Computed values

Y2S2Se [C2/m] was studied in SOGGA11, where its calculated VBM–CBM gap equals 1.68 eV.
Within HSE, Al4Li3La2Mg [P-4m2, tetragonal] is found to have a calculated VBM–CBM gap of 0.00 eV.
Ga4In3P6As [R3m, rhombohedral] was studied in vdW-DF3-opt1, where its calculated VBM–CBM gap equals 0.48 eV.
C3H3IN2O3 [P21/m, monoclinic] was studied in HSE06+D3, where its calculated VBM–CBM gap equals 3.92 eV.
Sc2SbTe [Pmmn] was studied in HSEsol, where its calculated VBM–CBM gap equals 0.00 eV.
SnTi2Pb3O9 [Cm, monoclinic] (-4.5% axial strain along [001] at fixed cross-section) was studied in revTPSS, where its calculated VBM–CBM gap equals 2.24 eV.
TiFe2Sn [P4/mmm] (on the lattice of TiFe2Al) was studied in HSE, where its calculated VBM–CBM gap equals 0.38 eV.
GeTe2 [Pa-3] (on the lattice of PbTe2) was studied in r2SCAN+rVV10, where its calculated VBM–CBM gap equals 0.40 eV. In the lab, GeTe2 (amorphous) shows an optical gap of 0.85 eV (film, as-deposited by vacuum evaporation, Tauc plot).
IAtCl2 [P-1] (at 0.5 GPa) was studied in TM, where its calculated VBM–CBM gap equals 0.87 eV.
SnTe [Pnma] (+2.4% biaxial strain in the (100) plane) was studied in vdW-DF-cx, where its calculated VBM–CBM gap equals 0.56 eV. Experimentally, unstrained SnTe (Fm-3m) has a band gap of 0.3 eV (0 K).
Within DFT-LDA, Ir3Si4 [C2/m] is found to have a calculated VBM–CBM gap of 0.00 eV.
Al2AsSb [R3m, rhombohedral] (in the unit cell of Ga2AsSb) was studied in r²SCAN, where its calculated VBM–CBM gap equals 1.05 eV.
Within HSE, Zr3PbSrO8 [Cm, monoclinic] is found to have a calculated VBM–CBM gap of 4.79 eV.
ReTa3S6Se2 [Imm2, orthorhombic] was studied in HSEsol, where its calculated VBM–CBM gap equals 0.00 eV.
Within HSE06+D3, C6H8N10O10 [P-1] (at 6 GPa) is found to have a calculated VBM–CBM gap of 3.25 eV.
Within HSE, Gd2BaS3 [C2/m, monoclinic] is found to have a calculated VBM–CBM gap of 0.00 eV.
Within r²SCAN, Pd3Te2 [Cmcm, orthorhombic] is found to have a calculated VBM–CBM gap of 0.00 eV.
Within r2SCANh, IrAsTe [Pca21, orthorhombic] (under uniaxial strain of -2.25% in the [010] direction) is found to have a calculated VBM–CBM gap of 1.49 eV.
Within GGA-PBEsol, GdAu2Ge2 [I4/mmm] is found to have a calculated VBM–CBM gap of 0.00 eV.
Within PBE0, Na6AsPS8 [Pm, monoclinic] (under uniaxial strain of +1% in the [001] direction) is found to have a calculated VBM–CBM gap of 4.16 eV.
C6H2B2Cl2O4 [P-1, triclinic] was studied in DD-RSH-CAM, where its calculated VBM–CBM gap equals 6.32 eV.
LaNiAl [C2/m] (+2.25% shear strain between [010] and [100]) was studied in HSE, where its calculated VBM–CBM gap equals 0.00 eV. Measurements on unstrained LaNiAl (phase not stated) find a band gap of 0 eV (a metal, no gap).
Within GGA-PBEsol, CaO6Cl2 [C2/c, monoclinic] (in the unit cell of CaO6Br2) is found to have a calculated VBM–CBM gap of 4.84 eV.
Within HSE, TlNa2SbO4 [I-42m, tetragonal] is found to have a calculated VBM–CBM gap of 3.69 eV.